{"compound": "Zr2AgAl", "space_group": "Cmmm", "method": "WC", "density of states N(E) averaged over approximately E_F ± 0.4 eV [states/eV per atom]": 0.773}
{"compound": "Cu₂HgPbS₄", "space_group": "I4̄2m, #121", "system": "at a pressure of 4 GPa", "method": "DFT (PBEsol)", "density of states N(E) averaged over approximately E_F ± 0.2 eV [states/eV per atom]": 0.237}